DFT results

4H-SiC (P63mc), Mg on Si's site next to O on C's site, 4H polytype, charge -1, Cs symmetry by r²SCAN → interatomic distance d_O–Si from the defect O, averaged over 2 adjacent Si atoms 1.755 Å, net μ_spin 1 Bohr magnetons